First-principles data

crystal; symmetry; case; method; remark; result
Ag2O4SiZn; Pc, #7; uniaxial [001] strain of -1%; PET-MAD-S 1.6 (machine-learned potential); without LO-TO splitting; highest optical phonon frequency at Γ 908 cm-1
N3ScW; Pmc2_1, #26; -; DFT-PBEsol; -; "polycrystalline shear wave velocity 3.029 km s⁻¹; Debye temperature derived from elastic moduli 445.9 K"
BeBi2Cs2K2; R3m, #160; -; DFT-r2SCAN; -; formation enthalpy -0.40 eV/atom
BaInIrTi; F-43m, #216; -; N12; -; cell volume per atom 20.9 Å^3/atom